First-principles data

Task: estimate the r²SCAN result for neutral antisite Co on the Ir sublattice (CoIr) in MoIr2Co (No. 63) (32-atom supercell).
Answer: mean outward shift of the defect site's first shell of neighbours -0.025 Å and largest shift of a host atom 0.043 Å

Task: estimate the r²SCAN result for the neutral Sn vacancy (VSn) (site 1 of 2) in Pd15AgSn4 (No. 123) (40-atom supercell).
Answer: mean outward shift of the defect site's first shell of neighbours -0.038 Å and largest shift of a host atom 0.098 Å

Q: What does GGA-PBEsol give for the neutral Pt vacancy (VPt) in EuPtSi (No. 198) (24-atom supercell)?
A: The mean outward shift of the defect site's first shell of neighbours is -0.689 Å and the largest shift of a host atom is 0.701 Å.

Q: What does GGA-PBEsol give for the neutral La vacancy (VLa) (next to 6 Al, 2 Au and 3 La) in La3AuAl3 (No. 12) (42-atom supercell)?
A: The mean outward shift of the defect site's first shell of neighbours is -0.095 Å and the largest shift of a host atom is 0.351 Å.

Q: What does r²SCAN give for the neutral Ni vacancy (VNi) (4-fold site) in PtNi5Se8 (No. 119) (28-atom supercell)?
A: The mean outward shift of the defect site's first shell of neighbours is 0.092 Å and the largest shift of a host atom is 0.093 Å.

Q: What does r²SCAN give for the neutral Au vacancy (VAu) (site 3 of 5) in Au12Ag3Cu (No. 123) (32-atom supercell)?
A: The mean outward shift of the defect site's first shell of neighbours is -0.033 Å and the largest shift of a host atom is 0.056 Å.

Q: What does r²SCAN give for neutral antisite Si on the Bi sublattice (SiBi) (site 2 of 2) in La8SiBi5 (No. 82) (28-atom supercell)?
A: The mean outward shift of the defect site's first shell of neighbours is -0.151 Å and the largest shift of a host atom is 0.329 Å.

Task: estimate the r²SCAN result for the neutral Ga vacancy (VGa) (site 4 of 4) in Sc2ZrGa9 (No. 123) (24-atom supercell).
Answer: mean outward shift of the defect site's first shell of neighbours -0.039 Å and largest shift of a host atom 0.191 Å